{"formula": "short-circuited TiN(111)/wz-Al0.67Sc0.33N(0001)/TiN(111) heterostructure with each electrode terminated by its Ti plane", "case": "8 cation planes thick, ordered alloy with zigzag chains of the rarer cation, rock-salt TiN strained to fit the film, single domain, with In in place of all the outermost cations at its top interface, polarized away from the top interface, at the interface that the polarization points away from", "xc": "r2SCAN+rVV10", "remark": "not checked against measurements; the electrode is strained by up to 5.6%; an interface reacted", "areal density of N(film)–Ti(electrode) contacts [per nm²]": 32.6, "shortest N(film)–Ti(electrode) distance [Å]": 1.90, "interatomic distance averaged over N(film)···Ti(electrode) contacts [Å]": 1.93, "areal density of In(film)–Ti(electrode) contacts [per nm²]": 10.9, "shortest In(film)–Ti(electrode) distance [Å]": 3.40, "interatomic distance averaged over In(film)···Ti(electrode) contacts [Å]": 3.44}